Simulation summary

compound	space group	case	method	substitution energy [eV]
C6Si5Sn	Cm	Ge-on-Si substitution (site 2 of 5), 1 in every 15 substituted	DFT (r2SCAN)	1.14